At the GGA-PBEsol level, the neutral H interstitial (H_i) in CaPdIn intermetallic (P31m) (supercell size: 27 atoms, reference: pure elements) shows a defect formation energy of -0.29 eV.
At the GGA-PBEsol level, the (100) face of Fe3Pt4Ni2 intermetallic (C2/m) (7.8-Å-thick slab) shows a net magnetic moment μ of 1.29 Bohr magnetons per atom.
At the GGA-PBEsol level, tantalum niobium germanide (Ta2NbGe2) (P4/mbm) shows a volume per atom of 16.4 A^3/atom.
At the PET-OMAD-S (machine-learned potential) level, Nb4Ru5Ir intermetallic (P-1) shows a VRH shear modulus G of 96.72 GPa, a polycrystalline Young's modulus (Hill) of 257.1 GPa, a VRH Poisson's ratio of 0.329, an aggregate compressional wave velocity VP of 5.691 km/s, an aggregate shear-wave velocity VS of 2.873 km/s and a Debye temperature from elastic constants of 387.6 K.
According to r²SCAN+D3(BJ)-ATM, Cd substituting for Si in 3C-SiC (F-43m) (1 in 27) has a total magnetic moment per cell of 2 Bohr magnetons and a largest local magnetic moment (spin contribution) of 0.198 Bohr magnetons.
According to MACE-MPA-0 (machine-learned potential), the (10-10) face of manganese germanide (Mn2Ge) (P-62m) (11.1-Å-thick slab) has a γ_surf of 1.60 J/m^2.
According to r2SCAN meta-GGA, a neutral missing Ti atom (V_Ti) (next to 12 Al) in Ti3CoAl8 intermetallic (P2/m) (supercell size: 24 atoms, reference: pure elements) has a defect formation energy of 2.35 eV.
According to r2SCAN meta-GGA, HfRhCuAl (F-43m) has a near-Fermi-level density of states (DOS, window half-width ≈ 0.2 eV) of 0.551 states/eV per atom and a mean magnitude of the group velocity on the Fermi surface of 4.475 10⁵ m/s.
According to HSE06 hybrid DFT, a (11-20) thin film of vanadium aluminum carbide (V2AlC) (thickness t ≈ 7 Å (ordered-cell indices), Sn substitution at the outermost Al sites) has a near-Fermi-level density of states (DOS, window half-width ≈ 0.2 eV) of 0.375 states/eV per atom.
Measurements on undoped SnCdO3 (ilmenite, R-3) find a band gap of 3.07 eV. According to LMBJ, Sb on the Sn site (Sb_Sn) in ilmenite SnCdO3 (R-3) (1-in-8 replacement) has a calculated largest energy gap near the Fermi level of 3.101 eV and a calculated HOMO-LUMO energy gap ΔEHL of 0.000 eV.
At the GGA-PBEsol level, Zr2Ta3NbN2 (P4mm) shows a near-Fermi-level density of states (DOS, window half-width ≈ 0.4 eV) of 0.648 states/eV per atom and a ΔE_mix vs. P4/nmm ZrNb2N and P4/nmm ZrTa2N of -1.592 meV/atom.
According to PET-OMat-S (machine-learned potential), HfIr2Ga intermetallic (Fmmm) has an elastic modulus C44 of 88.82 GPa, a VRH Poisson's ratio of 0.333, an aggregate compressional wave velocity VP of 4.396 km/s, an aggregate shear-wave velocity VS of 2.199 km/s and a Debye temperature from elastic constants of 292.3 K.
At the r2SCAN meta-GGA level, the (100) surface of KGaPo2 (I4/mcm) (8.7 Å film) shows an ionization potential (IP) of 5.20 eV.
According to TM, the (100) face of TiPd2Sn intermetallic (I4/mmm) (4.3-Å-thick slab) has a near-Fermi-level density of states (DOS, window half-width ≈ 0.2 eV) of 0.841 states/eV per atom.
At the HSE12s level, the (101) face of Ti3Rh2Pd intermetallic (P4/mmm) (11.2-Å-thick slab) shows a calculated band gap of 0.00 eV.
According to HSE06 hybrid DFT, the α-UB2C(001) surface (8.1-Å-thick slab) has a work function of 4.58 eV.